Calculated properties

r2SCAN+rVV10 predicts that neutral V_N in InBa3N in C2/m, No. 12 (N-rich limit) has an energy of formation of 1.5 eV.
r2SCAN+rVV10 predicts that a neutral S vacancy in wurtzite-stannite Cu2CdGeS4 in Pmn21 (S-rich) has an energy of formation of 2.2 eV.
r2SCAN+U gives a neutral V vacancy in orthorhombic CrVO4 in Cmcm (V-rich) an energy of formation of 10.5 eV.
r2SCAN+rVV10 gives neutral V_Bi in wittichenite Cu3BiS3 (Bi-rich limit) an energy of formation of 1.6 eV.
DFT-r2SCAN predicts that a neutral O vacancy in Ba3FeNb2O9 in P-3m1 (O-rich) has an energy of formation of 5.8 eV.
DFT-r2SCAN predicts that neutral V_O in Al3CuLi4O8 in R-3m, No. 166 (O-rich limit) has an energy of formation of 3.3 eV.
DFT-r2SCAN gives a neutral N vacancy in NdTa2N4 in Cmcm (N-rich) an energy of formation of 2.8 eV.
DFT-r2SCAN predicts that neutral V_Mn in Pt2MnSc in I4/mmm, No. 139 (Mn-rich limit) has an energy of formation of 1.5 eV.
r2SCAN+rVV10 gives neutral V_Te in CuGeAsTe in Pca21, No. 29 (Te-rich limit) an energy of formation of 1.8 eV.
DFT-r2SCAN predicts that neutral V_N in Ga2MgSiN4 in Pmn21, No. 31 (N-rich limit) has an energy of formation of 4.8 eV.
DFT-r2SCAN gives a neutral N vacancy in SrLa2Ta2N6 in I4/mmm (N-rich) an energy of formation of 2.2 eV.
DFT-r2SCAN predicts that neutral V_Mg in orthorhombic magnesium silicon nitride in Pna21, No. 33 (Mg-rich limit) has an energy of formation of 6.7 eV.
DFT-r2SCAN predicts that neutral V_O in columbite calcium metaniobate (O-rich limit) has an energy of formation of 5.8 eV.
r2SCAN+rVV10 gives neutral V_Cu in InHgCuTe3 in C2221, No. 20 (Cu-rich limit) an energy of formation of 0.2 eV.
DFT-r2SCAN predicts that neutral V_Mg in MgIn2Te4 (magnesium indium telluride) in I-4, No. 82 (Mg-rich limit) has an energy of formation of 3.7 eV.
r2SCAN+rVV10 gives neutral V_Se in HgTb5Se4 in I4/m, No. 87 (Se-rich limit) an energy of formation of 4.9 eV.
r2SCAN+U predicts that neutral Vac_V in VMgO2 in I41/amd, No. 141 (V-rich limit) has an energy of formation of 0.8 eV.
r2SCAN+rVV10 gives neutral V_Ge in GeTeSe in P21/m, No. 11 (Ge-rich limit) an energy of formation of 1.2 eV.
DFT-r2SCAN gives a neutral O vacancy in SrGeTeO6 in P312 (O-rich) an energy of formation of 3.1 eV.
DFT-r2SCAN predicts that neutral Vac_N in VZn2N3 in Cmc21, No. 36 (N-rich limit) has an energy of formation of 2.5 eV.
r2SCAN+rVV10 gives neutral V_Se in Hg3TlSe2 in C2/m, No. 12 (Se-rich limit) an energy of formation of 1.1 eV.
DFT-r2SCAN predicts that neutral V_O in Ni3Cu2Li5O10 in P-1, No. 2 (O-rich limit) has an energy of formation of 1.5 eV.
r2SCAN+rVV10 gives neutral V_S in Bi4In4CdS in R3m, No. 160 (S-rich limit) an energy of formation of 1.9 eV.
r2SCAN+rVV10 predicts that a neutral Ge vacancy in BiGeTe3 in P-31m (Ge-rich) has an energy of formation of 1.7 eV.
DFT-r2SCAN predicts that a neutral O vacancy in Ba4Ta2O9 in P63/m (O-rich) has an energy of formation of 6.0 eV.
DFT-HSE06 predicts that neutral V_O in BaGe4O9 (barium tetragermanate) in C2, No. 5 (O-rich limit) has an energy of formation of 3.5 eV.
DFT-r2SCAN predicts that neutral V_Al in Al2Cu5Pt in Pbam, No. 55 (Al-rich limit) has an energy of formation of 1.8 eV.
DFT-r2SCAN gives a neutral N vacancy in Y4TiN5 in I4 (N-rich) an energy of formation of 3.7 eV.
r2SCAN+rVV10 predicts that neutral V_S in In3TlS5 in C2/m, No. 12 (S-rich limit) has an energy of formation of 2.2 eV.
DFT-r2SCAN gives neutral V_O in pseudowollastonite-type strontium metasilicate (O-rich limit) an energy of formation of 5.8 eV.
DFT-r2SCAN predicts that neutral V_Hg in Hg2CuBS4 in I-4, No. 82 (Hg-rich limit) has an energy of formation of 0.6 eV.
r2SCAN+U predicts that a neutral Ti vacancy in RbFeTi3O8 in Cm (Ti-rich) has an energy of formation of 12.9 eV.